r2SCAN+rVV10//rev-vdW-DF2 run on reaction Ru(cyclo[CCHCHCHCHCH])* → Ru* + cyclo[CCHCHCHCHCH]* on Ru/Si-terminated CsCl-type RuSi(110) (remark: this method puts whole depositions too far uphill) finished: reaction energy at infinite separation of the adsorbed species = 0.53 eV
HSE06 ΔSCF run on Al-doped HfO2/SiO2 on Si(001), O atom (bonded to 1 Al at 1.80 Å and 2 Hf at 2.10 to 2.13 Å; 2.5 Å into the amorphous HfO2 from the SiO2/HfO2 interface nearest the channel's lower face) in a stack (remark: atoms' shifts narrowly missed their lab check; one small model of the interface; includes this model's interface dipole) finished: O 1s binding energy shift with respect to the average peak position within the amorphous SiO2 on the upper surface of the channel = -0.15 eV
LAK + Landauer transport run on O incorporated interstitially at a (011) twin boundary (TB) in MnP-type NiSi, 1.51 solute atoms per nm² (remark: the same calculation in r2SCAN missed its lab check on pure metals' clean boundaries; may not be converged) finished: impurity-induced excess boundary resistance (resistance × area) = -0.14 fΩ m², RA = 1.74 fΩ m², mean reflection coefficient for electrons = 49.3 %, ballistic Landauer conductance per unit area = 0.2834 ×10¹⁵ S/m²
ωB97M-V/SMD//B3LYP-D4 with no outer waters run on [Cu(C2H7NO)(H2O)2]+ in aqueous media, T-shaped, singlet, ligand bound by 1 amine N, protonated at alcohol O; ligand, in any protonation state: ethanolamine finished: IAO charge on Cu = 0.71 e, intrinsic atomic orbital charge on the ethanolamine ligand = 0.22 e, mean IAO fragment charge per aquo ligand = 0.04 e, highest IAO charge on any H atom = 0.442 e
ωB97M-V//ωB97X-D3(BJ) run on gas-phase dissociation ZrCl4(PMe3) → ZrCl4 + PMe3 (remark: not checked against measurements) finished: BDE at 0 K = 1.02 eV
B2GP-PLYP-D3(BJ)//ωB97X-D3(BJ) run on gaseous MoCl3(NMe2), name: trichloro(dimethylamido)molybdenum (remark: the singlet is spin-contaminated, so the true gap is probably about twice this) finished: Eel(S = 0) − Eel(S = 1) = 0.28 eV
r2SCAN on HSE06 geometries run on wurtzite GaN (P63mc), P on N's site next to interstitial H, charge 0, spin 1/2, about Cs symmetry, nucleus: Ga with 4 N at 1.91 to 1.96 Å, 4.21 Å from the atom with the most spin, mean of 2 alike (remark: this charge is never the stable one; the isotropic part lacks core polarization; in a test radical the isotropic part was over 25% off the all-electron value) finished: ⁶⁹Ga isotropic hyperfine coupling = 39.9 MHz, b(⁶⁹Ga) (axial hf term, A∥ = a + 2b) = 2.42 MHz
LAK run on interstitial O in a stack of amorphous HfO2 between W(110) electrodes, 2.2 Å from the electrode's outer plane at interface 2, 8.8×10¹³ per cm² (remark: one site in one model; includes another atom's leaving its site; includes a wider rearrangement of the stack; another form of the defect shifts it differently; only its sign was checked against measurements) finished: electron barrier shift (positive for an increase in effective work function) = 0.13 eV
transition-state theory on rev-vdW-DF2//r2SCAN+rVV10 run on bare C54-TiSi2(001), reaction HfCl4 → HfCl3* + Cl* at a full inhibitor layer of aniline (bound by aniline → C6H6N* + H*; 4.5 per nm²), less one molecule per cell,, 1.57 nm² cell, gas at 10 Pa (remark: not checked against measurements; from a constrained structure, not a true saddle; the inhibitors move aside, over an unknown barrier; the product can fall back, so it assumes a further step that takes 1 s; the slab has a lower form; the top may be a constrained point on the way into the layer; with estimated vibrations) finished: log10(r_net / s⁻¹) per site at 150 °C, competing reactions neglected = -9.6, log10(r_net / s⁻¹) per site at 250 °C, competing reactions neglected = -10.4, log10(r_net / s⁻¹) per site at 350 °C, competing reactions neglected = -10.9
PBE0-D3(BJ) run on gaseous Co(acnac)2, acnac: 4-methylamino-3-penten-2-onato (remark: a ground state's spin is unsure) finished: dipole moment = 3.00 D, HOMO energy level = -5.65 eV, calculated HOMO–LUMO gap = 4.98 eV, zero-point energy (ZPE) = 805.9 kJ/mol, standard molar entropy at 298 K = 624 J/(mol K), strongest IR band position (harmonic) = 1572 cm⁻¹
r²SCAN run on amorphous InGaZnO4 of low density (5.24 g/cm³), O atom (bonded to 1 In, 1 Ga and 2 Zn at 1.92 to 2.11 Å), defect-free, quenched sample 4 (remark: such values missed their lab check; a learned potential made the glass) finished: nuclear quadrupole coupling constant C_Q of ¹⁷O = 1.52 MHz, quadrupolar asymmetry parameter ηQ = 0.53
optB88-vdW//r2SCAN+rVV10 run on bare (111) face of copper, bis(cyclopentadienyl)ruthenium adsorbed on a full inhibitor layer of butylphosphonic acid (bound by BuPO3H2 → PC4H10O3* + ½ H2; 5.4 per nm²), 1.48 nm² cell (remark: not checked against measurements) finished: ΔE_ads for the molecularly adsorbed state (negative = stable) = -0.58 eV
r2SCAN+rVV10 run on single Cl atom adsorbed on free-standing puckered SnS monolayer (remark: such values missed their lab check) finished: (1+/1-) level relative to the valence band maximum = 0.60 eV, (1+/1-) level's depth below the conduction band minimum = 1.27 eV, ε(+1/-1) vs. vacuum = -4.35 eV
optB88-vdW//r2SCAN+rVV10 run on bare (110) face of molybdenum, Mo(CO)6 adsorbed on a full inhibitor layer of 1-hexyne (bound by BuCCH → C6H9* + ½ H2; 5.9 per nm²), less one molecule per cell,, 1.54 nm² cell (remark: not checked against measurements) finished: ΔE_ads for the molecularly adsorbed state (negative = stable) = -0.60 eV
r2SCAN-D4//ωB97X-D3(BJ) run on dissociative electron capture by gaseous SiCl3I to give SiCl2I + Cl⁻ (remark: not checked against measurements) finished: thermochemical onset at 0 K = 0.82 eV
transition-state theory on r2SCAN+rVV10 run on NH2/NH-terminated β-Si3N4(0001) (6.0 NH2 nm⁻², 6.0 NH nm⁻²), reaction N-HfCl3* + NH3 + NH3 → N-HfCl2(NH2)* + NH3·HCl (co-reactant's ligand exchange; following N-H* + HfCl4 → N-HfCl3* + HCl; the grafted Hf is bonded to one N and three NH2 of the surface), 1.50 nm² cell (remark: this method missed its lab check on barriers; the products lie above the transition state) finished: log10 of the rate coefficient in s⁻¹ for crossing the barrier out of the adsorbed state at 100 °C = 2.2, log10 of the rate coefficient in s⁻¹ for crossing the barrier out of the adsorbed state at 200 °C = 3.9, log10 of the rate coefficient in s⁻¹ for crossing the barrier out of the adsorbed state at 300 °C = 5.0, log10 of the rate coefficient in s⁻¹ for crossing the barrier out of the adsorbed state at 400 °C = 5.8